Computed values

r2SCAN molecular dynamics run on initially bare β-Si3N4(10-10), then modified (added HF: 0.8 per nm²), recoil ejection of H from the surface, H atom 1.33 Å below the topmost atom, with 1 H-N bond to the surface, 4.832 eV recoil along the outward surface normal, 1.32 nm² cell, 0 K, single trajectory finished: kinetic energy of the H along the normal (at 1.9 fs) = 2.95 eV, kinetic energy of the H along the normal (at 4.7 fs) = 0.62 eV, kinetic energy of the H along the normal (at 12.92 fs) = 0.14 eV, kinetic energy of the H along the normal (at 22.79 fs) = 0.13 eV
DFT-r2SCAN run on InAlP2 (P-4m2) with Se replacing 6.25% of the P atoms, i.e. 1.4×10²¹ Se atoms per cm³, ordered alloy, periodically repeated neutral dopants, lattice constants fixed at the undoped r2SCAN values, no SOC (remark: the same calculation in HSE06 missed its lab check; the sampled k-points may miss some valleys) finished: optical effective mass (undoped host with as many electrons in jellium) = 0.445 m_e, unscreened plasma energy (undoped host with as many electrons in jellium) = 2.05 eV
CCSD(T) with measured sublimation enthalpies and rev-vdW-DF2's formation energy of the solid run on reaction Ni(dmap)2(g) + 3/2 [Al(CH3)2Cl]2(g) → NiAl(s) + 1/2 Al(dmap)(CH3)2(g) + 3/2 Al(dmap)Cl2(g) + 5 CH3(g), dmap: 1-dimethylamino-2-propoxide finished: reaction enthalpy at 298 K = 5.24 eV
DD-r2SCAN run on 4H-carborundum (space group No. 186), Al_Si–P_Si complex, lowest-energy configuration for each charge state (remark: not checked against measurements) finished: lowest principal value of the elastic dipole (positive if it expands the crystal) (charge 0) = 0.5 eV, middle principal value of the elastic dipole (positive if it expands the crystal) (charge 0) = 1.1 eV, highest principal value of the elastic dipole (positive if it expands the crystal) (charge 0) = 2.2 eV